Task: estimate the r²SCAN+U result for FeKO<sub>3</sub> (space group P6<sub>3</sub>/mmc, hexagonal).
Answer: formation energy per atom -1.33 eV/atom

Q: What does r2SCAN give for SrPtCd2 (space group Cmcm)?
A: The formation energy per atom is -0.61 eV/atom.

Task: estimate the HSE06+D3 result for Bi2TeSeI2 (space group Pmn21, orthorhombic).
Answer: formation energy per atom -0.41 eV/atom

Task: estimate the r²SCAN+rVV10 result for Cu2TlSb2 (space group I4/mmm).
Answer: formation energy per atom 0.06 eV/atom

Q: What does r²SCANh give for Ti<sub>2</sub>MnCl<sub>6</sub> (space group P-31m, trigonal)?
A: The formation energy per atom is -1.87 eV/atom.

Task: estimate the PBE result for RhRbSb (space group P4/nmm, tetragonal).
Answer: formation energy per atom -0.39 eV/atom

Q: What does r²SCAN+rVV10 give for MnCoS<sub>2</sub> (space group R3m, rhombohedral)?
A: The formation energy per atom is -0.78 eV/atom.

Task: estimate the r2SCAN result for ZnCu<sub>2</sub>La<sub>2</sub>Ba<sub>2</sub>SiO<sub>10</sub> (space group Fmm2, orthorhombic).
Answer: formation energy per atom -2.54 eV/atom

Q: What does r2SCAN give for VNbAs (space group P4/nmm, tetragonal)?
A: The formation energy per atom is -0.62 eV/atom.

Q: What does r2SCAN give for TlCsBr<sub>3</sub> (space group Fm-3m, cubic)?
A: The formation energy per atom is -1.30 eV/atom.

Q: What does r2SCAN give for Sn<sub>3</sub>Gd (space group Pm-3m, cubic)?
A: The formation energy per atom is -0.42 eV/atom.
As measured, Sn3Gd (Pm-3m) has a formation enthalpy of -49.65 kcal/mol (AuCu3 type).

Q: What does r²SCAN+U give for SrFeSi2O6 (space group Cmcm)?
A: The formation energy per atom is -2.89 eV/atom.

Task: estimate the r2SCAN result for MgLa<sub>5</sub> (space group P-62m, hexagonal).
Answer: formation energy per atom -0.01 eV/atom

Q: What does r²SCAN+D4 give for LuF<sub>3</sub> (space group Pnma, orthorhombic)?
A: The formation energy per atom is -4.37 eV/atom.
Measurements on LuF3 (Pnma) find a formation enthalpy of -1681.1 kJ/mol (orthorhombic, 298 K).

Q: What does PBE give for GdRh2GeSi (space group I4mm)?
A: The formation energy per atom is -1.00 eV/atom.

Task: estimate the r2SCAN result for OsO<sub>2</sub>F (space group Imma, orthorhombic).
Answer: formation energy per atom -1.27 eV/atom